{"compound": "V9Te7Se", "space_group": "No. 1", "method": "r²SCAN", "remark": "doubtful: it includes the strain energy of another functional's geometry", "ΔE_mix vs. P1 V9Se8 and P1 V9Te8 [meV per atom]": 4.716}
{"compound": "V9Te5Se3", "space_group": "No. 1", "method": "MACE-MPA-0 (machine-learned potential)", "remark": "doubtful: the cells may differ in a second way, such as a distortion that only some of them made, so their differences needn't come from the stated change", "ΔE_mix vs. P1 V9Se8 and P1 V9Te8 [meV per atom]": 14.57}